DFT results

## CaCo₂B₂ (I4/mmm)
r2SCAN results
plasma frequency ωp: 2.03 eV
rms Fermi velocity ⟨v_F²⟩^(1/2): 3.73 ×10⁵ m/s
ρ·λ: 46.6 ×10⁻¹⁶ Ω m²
lowest free-carrier plasma energy: 1.63 eV
largest principal value of ωp: 2.20 eV
ρλ along the most favorable axis: 40.6 ×10⁻¹⁶ Ω m²